Calculated properties

At the LDA level, FeCo$_3$Rh$_4$As$_8$ (#8) shows an electronic density of states near the Fermi level (within about 0.4 eV) of 0.539 states/eV per atom.

According to r2SCAN+D3(BJ)-ATM, B substituting for C (next to 4 Hf and 2 Zr) in HfZr2C3 (I4/mmm) (1 in 15) has an electronic density of states near the Fermi level (within about 0.4 eV) of 0.173 states/eV per atom.

At the r²SCAN level, a neutral Cu$_{\mathrm{Al}}$ center (site 2 of 3) in CuAl$_5$ (#187) (24-site supercell) shows an electronic density of states near the Fermi level (within about 0.4 eV) of 0.374 states/eV per atom.

At the PBEsol level, a neutral La$_{\mathrm{Ba}}$ center (site 2 of 2) in Ba$_3$LaSn$_2$O$_9$ (#164) (30-site supercell) shows an electronic density of states near the Fermi level (within about 0.4 eV) of 0.582 states/eV per atom.

According to MS0, a S$_{\mathrm{Bi}}$ center in MgAgBi (#129) (1-in-8 replacement) has an electronic density of states near the Fermi level (within about 0.4 eV) of 0.263 states/eV per atom.

At the rVV10 level, a neutral Va$_{\mathrm{S}}$ center (site 2 of 5) in Hf$_2$TiV$_2$S$_{10}$ (#164) (45-site supercell) shows an electronic density of states near the Fermi level (within about 0.4 eV) of 0.472 states/eV per atom, a degree of spin polarisation around E$_F$ of 67.66 %, a total magnetic moment per cell of 7.998 Bohr magnetons and a largest single-site spin moment (m$_{max}$) of 1.111 Bohr magnetons.

At the vdW-DF3-opt2 level, Ta$_3$Ru (#223) shows an electronic density of states near the Fermi level (within about 0.4 eV) of 0.643 states/eV per atom.

According to r²SCAN, Ca substituting for Sr in SrCu4Sn2 (I4/mcm) (1 in 4) has an electronic density of states near the Fermi level (within about 0.4 eV) of 0.265 states/eV per atom.